{"compound": "Ga2PAs", "space_group": "R3m", "method": "SevenNet-0 (machine-learned potential)", "formation energy [eV/atom]": -0.4}
{"compound": "InGa3As2Sb2", "space_group": "Amm2", "system": "+1.5% biaxial strain in the (010) plane", "method": "DFT (PBE)", "volume [Å^3/atom]": 29}